Na₂NiIn₂O₅ in R3m, no. 160 / r2SCAN+U / magnetic moment per atom: 0.00 μ_B/atom
Ti₂ON₂ in P1, no. 1 / r2SCANh / magnetic moment per atom: 0.00 μ_B/atom
BiRu₂O₅ in P4/mmm, no. 123 / r2SCAN+rVV10 / magnetic moment per atom: 0.00 μ_B/atom
ZnAl2SiO6 in Cmce / r²SCAN / magnetic moment per atom: 0.00 μ_B/atom
TiCo₂As in Fm3̄m, no. 225 / r²SCAN (remark: the magnetic order is undecided) / magnetic moment per atom: 0.70 μ_B/atom
MgNi₂Bi in P3, no. 143 / r2SCAN+rVV10 (remark: the magnetic order is undecided) / magnetic moment per atom: 0.17 μ_B/atom
Zr₂AlSb₂ in P4/nmm, no. 129 / r2SCAN+rVV10 / magnetic moment per atom: 0.00 μ_B/atom
CaThAu₂Sn₂ in P4̄m2, no. 115 / r²SCAN / magnetic moment per atom: 0.00 μ_B/atom
PtMoS₄ in P312, no. 149 / r2SCAN+rVV10 / magnetic moment per atom: 0.00 μ_B/atom
BaAgSb in P6₃/mmc, no. 194 / r2SCAN+rVV10 / magnetic moment per atom: 0.00 μ_B/atom
LaCo₂As₃ in Pbcm, no. 57 / r2SCAN+rVV10 / magnetic moment per atom: 0.00 μ_B/atom
Hf₃TaRh in I4mm, no. 107 / GGA-PBEsol / magnetic moment per atom: 0.00 μ_B/atom
RhIr₂S₅ in P1̄, no. 2 / r2SCAN+rVV10 (remark: the magnetic order is undecided) / magnetic moment per atom: 0.00 μ_B/atom
Ti2TaC in C2/m / r²SCAN / magnetic moment per atom: 0.00 μ_B/atom
Au₂SbI in P3, no. 143 / r2SCAN+rVV10 / magnetic moment per atom: 0.00 μ_B/atom
silver indium diselenide in Pna2₁, no. 33 / r2SCAN+rVV10 / magnetic moment per atom: 0.00 μ_B/atom
MnPdSi in Pnma, no. 62 / r²SCAN / magnetic moment per atom: 1.09 μ_B/atom
CoSnGe in Pmc2₁, no. 26 / r²SCAN / magnetic moment per atom: 0.00 μ_B/atom
CuFeGaRhO5 in P3m1 / r2SCAN+U+rVV10 (remark: the magnetic order is undecided) / magnetic moment per atom: 0.19 μ_B/atom
Sr₁₂Pb₄Po₃Te₁₃ in Im3̄m, no. 229 / r2SCAN+rVV10 / magnetic moment per atom: 0.00 μ_B/atom
Co₂GeTe₅ in C2/m, no. 12 / r2SCAN+rVV10 (remark: the magnetic order is undecided) / magnetic moment per atom: 0.04 μ_B/atom
YZr₄O₃N₃I₄ in Pmm2, no. 25 / r2SCAN+rVV10 / magnetic moment per atom: 0.00 μ_B/atom
iridium(IV) sulfide in Pnma, no. 62 / r2SCAN+rVV10 / magnetic moment per atom: 0.00 μ_B/atom
alpha-niobyl phosphate / r²SCAN / magnetic moment per atom: 0.00 μ_B/atom